Calculated properties

## amorphous-phase InGaZnO4, Zn atom (bonded to 4 O; 3.46 Å from the defect) at interstitial H (charge +1; as a hydroxyl; nearest metals Zn at 2.4 Å, In at 2.7 Å, In at 2.9 Å, Zn at 2.9 Å and In at 2.9 Å)
DFT (r2SCAN) results
remark: not checked against measurements; a learned potential made the glass; includes a lasting rearrangement of the glass; without the cell's charged background, about 0.2 eV higher per unit of positive charge; with the core hole its sign may differ
Zn 1s binding energy shift in the initial-state approximation, relative to the Zn mean in the pristine film: -0.29 eV
ΔEB(Zn 1s, initial state) with respect to the same site in the defect-free cell: -0.22 eV